{"formula": "Ru self-diffusion along the Σ13 (31-40)[0001] symmetric tilt grain boundary in hcp Ru", "xc": "DFT (PBEsol)", "remark": "the same calculation in r2SCAN missed its lab check", "energy required to form a Ru vacancy [eV]": 1.50, "SIA formation energy of Ru [eV]": 2.27}